Calculated properties

bond-switching model of amorphous SiO2 at normal density, reaction Si-O + HBr → Si-Br + H-O of one molecule with one Si-O bond, before any molecule comes, for a single 1.63 Å bond picked because its product lies low, with 4 O on the attacked Si and 2 Si on the leaving O at 133° to the bond by r²SCAN+rVV10 (remark: the glass is a bond-switching model) → Bader charge on Si at the site of attack 3.26 e, Bader charge on the leaving O atom -1.63 e
a-SiCN:H (21 at.% H, Si46N32C26H28), reaction Si-H + HBr → Si-Br + H2 of one molecule with one Si-H bond, at one 1.49 Å bond picked as typical, with the attacked Si bonded to 1 H, 1 N and 2 C, and the leaving H to 1 Si, with the molecule beside it, before it reacts by r²SCAN+rVV10 (remark: the glass is a bond-switching model) → Bader charge on Si at the site of attack 2.80 e, Bader charge on the leaving H atom -0.67 e, AIM charge on the bromine atom from the reactant molecule -0.09 e, QTAIM charge of the transferred H atom 0.09 e
La2Si2O7 (amorphous), reaction Si-O + H2 → Si-H + H-O of one molecule with one Si-O bond, at one 1.64 Å bond picked for a low product, with the attacked Si bonded to 4 O, and the leaving O to 1 Si and 2 La at angles of 96° and 108° to the bond, in the product by r²SCAN+rVV10 (remark: a learned potential made the glass; other bonds change too) → Bader charge on Si at the site of attack 3.09 e, Bader charge on the leaving O atom -1.36 e, Bader charge of the molecule-derived attacking H -0.70 e, QTAIM charge of the transferred H atom 0.62 e
Si40O70 model of amorphous SiOₓ with x = 1.75, reaction Si-O + H2 → Si-H + H-O of one molecule with one Si-O bond, at one 1.65 Å bond picked for a low transition state, with the attacked Si bonded to 2 O and 2 Si, and the leaving O to 2 Si at an angle of 146° to the bond, before the molecule comes by r²SCAN+rVV10 (remark: the glass is a bond-switching model) → Bader charge on Si at the site of attack 1.88 e, Bader charge on the leaving O atom -1.63 e
Si4O5N2 (amorphous), reaction Si-O + H2 → Si-H + H-O of one molecule with one Si-O bond, at one 1.65 Å bond picked for a low transition state and for a low product, with the attacked Si bonded to 2 O and 2 N, and the leaving O to 2 Si at an angle of 91° to the bond, with the molecule beside it, before it reacts by r²SCAN+rVV10 (remark: a learned potential made the glass) → Bader charge on Si at the site of attack 3.12 e, Bader charge on the leaving O atom -1.62 e, Bader charge of the molecule-derived attacking H -0.03 e, QTAIM charge of the transferred H atom 0.04 e
Y2Si2O7 (amorphous), reaction Si-O + NH3 → Si-NH2 + H-O of one molecule with one Si-O bond, at one 1.61 Å bond picked for a low transition state, with the attacked Si bonded to 4 O, and the leaving O to 1 Si and 2 Y at angles of 88° and 141° to the bond, at the transition state by r²SCAN+rVV10 (remark: a learned potential made the glass; other bonds change too; the highest of 2 saddles; the attacked bond doesn't fully break) → Bader charge on Si at the site of attack 3.17 e, Bader charge on the leaving O atom -1.50 e, AIM charge on the nitrogen atom from the reactant molecule -1.47 e, QTAIM charge of the transferred H atom 0.68 e
borophosphosilicate glass with three B and two P to 14 Si (modelled as Si28B6P4O75), reaction Si-O + HBr → Si-Br + H-O of one molecule with one Si-O bond, at one 1.63 Å bond picked as typical, with the attacked Si bonded to 4 O, and the leaving O to 2 Si at an angle of 141° to the bond, at the transition state by r²SCAN+rVV10 (remark: the glass is a bond-switching model) → Bader charge on Si at the site of attack 3.18 e, Bader charge on the leaving O atom -1.54 e, AIM charge on the bromine atom from the reactant molecule -0.60 e, QTAIM charge of the transferred H atom 0.58 e
hydrogen-free silicon oxycarbide glass with 9 atomic percent carbon (simulated as Si42C10O64), reaction Si-O + CH3OH → Si-OCH3 + H-O of one molecule with one Si-O bond, in the final state after cleaving one typical 1.66 Å bond of a 129° Si–O–Si bridge, attacked Si center with 3 O and 1 C ligands, leaving O linked to 2 Si by r²SCAN+rVV10 (remark: the glass is a bond-switching model) → Bader charge on Si at the site of attack 3.16 e, Bader charge on the leaving O atom -1.48 e, AIM charge on the oxygen atom from the reactant molecule -1.43 e, QTAIM charge of the transferred H atom 0.66 e
organosilicate glass (SiCOH) with one methyl group to each Si (modelled as Si22C22O33H66), reaction Si-O + H2S → Si-SH + H-O of one molecule with one Si-O bond, at one 1.62 Å bond picked as typical, with the attacked Si bonded to 3 O and 1 C, and the leaving O to 2 Si at an angle of 148° to the bond, at the transition state by r²SCAN+rVV10 (remark: the glass is a bond-switching model) → Bader charge on Si at the site of attack 3.00 e, Bader charge on the leaving O atom -1.53 e, AIM charge on the sulfur atom from the reactant molecule -0.60 e, QTAIM charge of the transferred H atom 0.68 e
hydrogenated amorphous silicon, with 10% H (modelled as H12Si108), reaction Si-Si + H2S → Si-SH + H-Si of one molecule with one Si-Si bond, at one 2.41 Å bond picked as typical, with the attacked Si bonded to 4 Si, and the leaving Si to 4 Si at angles of 90°, 107° and 118° to the bond, before the molecule comes by r²SCAN+rVV10 (remark: a learned potential made the glass) → Bader charge on Si at the site of attack 0.05 e, Bader charge on the leaving Si atom -0.01 e
Si2N2O (amorphous), reaction Si-O + H2S → Si-SH + H-O of one molecule with one Si-O bond, in the TS for cleavage of one 1.63 Å bond selected for a low saddle-point energy, between the attacked Si (bonded to 3 O, 1 N) and the leaving O (bonded to 2 Si, bond angle 122°) by r²SCAN+rVV10 (remark: a learned potential made the glass; the attacked bond doesn't fully break) → Bader charge on Si at the site of attack 3.11 e, Bader charge on the leaving O atom -1.54 e, AIM charge on the sulfur atom from the reactant molecule -0.46 e, QTAIM charge of the transferred H atom 0.46 e
amorphous SiC:H with a hydrogen content of 42 at.% (simulation cell Si40C44H60), reaction Si-C + HBr → Si-Br + H-C of one molecule with one Si-C bond, representative site with a 1.92 Å Si–C bond, target Si bound to 4 C, leaving C bound to 2 H and 2 Si inclined at 103°, 109° and 120° to the bond, pristine site without the molecule by r²SCAN+rVV10 (remark: the glass is a bond-switching model) → Bader charge on Si at the site of attack 2.67 e, Bader charge on the leaving C atom -1.38 e
Hf2Si2O5N2 (amorphous), reaction Si-N + HCl → Si-Cl + H-N of one molecule with one Si-N bond, at one 1.7 Å bond picked for a low transition state, with the attacked Si bonded to 3 O and 1 N, and the leaving N to 2 Si and 2 Hf at angles of 88°, 121° and 142° to the bond, at the transition state by r²SCAN+rVV10 (remark: a learned potential made the glass; the highest of 2 saddles; the attacked bond doesn't fully break) → Bader charge on Si at the site of attack 3.22 e, Bader charge on the leaving N atom -2.12 e, AIM charge on the chlorine atom from the reactant molecule -0.51 e, QTAIM charge of the transferred H atom 0.39 e
TiSi2O6 (amorphous), reaction Si-O + H2O → Si-OH + H-O of one molecule with one Si-O bond, single representative site in the absence of the molecule, bond length 1.61 Å, bond angle 155° at O, nearest neighbors 4 O for the attacked Si and 2 Si for the leaving O by r²SCAN+rVV10 (remark: a learned potential made the glass) → Bader charge on Si at the site of attack 3.26 e, Bader charge on the leaving O atom -1.64 e